DFT results

The point defect Zn_Al (site 2 of 2) in Ag3Al2Cu [P3m1, no. 156] (1-in-8 replacement) was studied in r²SCAN+SOC (remark: doubtful: it includes the strain energy of another functional's geometry), where its ΔE_sub equals -0.06 eV.
Within HSE06, the IrLaPtSi2(100) surface [P4/nmm, no. 129] (4.2 Å thick layer) is found to have a computed band gap of 0.00 eV.
Within optPBE-vdW, the neutral point defect B_Fe in B2FeO4 [C2/c, no. 15] (28-atom supercell) (remark: not the ground state) is found to have a net spin magnetisation per cell of 11 μB and a max. atomic spin moment ms of 3.602 μB.
Within SOGGA, the neutral point defect v_Ge in Co4Ge2Hf3Si2 [Immm, no. 71] (33-atom supercell) is found to have a D(E) averaged from about 0.4 eV below to about 0.4 eV above EF of 0.699 states/eV per atom.
Al2S3 [R-3] was studied in HSE06, where its computed widest DOS gap near the Fermi level EF equals 3.198 eV and its computed occupied-unoccupied gap equals 3.198 eV. In experiments on Al2S3 (wurtzite), the band gap is 4.1 eV (298 K).
Within r2SCAN, Ag2CdSe4Sn [I-42m, no. 121] is found to have a unit-cell edge length a of 6.007 Å and a lattice constant c of 12.43 Å.
Within PBEsol+SOC, the GeNi3Rh4(100) surface [I4/mmm, no. 139] (3.8 Å thick layer) is found to have a D(E) averaged from about 0.2 eV below to about 0.2 eV above EF of 1.550 states/eV per atom, a max. atomic spin moment ms of 0.805 μB and a maximum on-site orbital magnetic moment (absolute value) of 0.079 μB.
Within HSE06, the (010) surface of InAlPSb [Cc] (4.2 Å film) is found to have a surface formation energy of 0.48 J/m².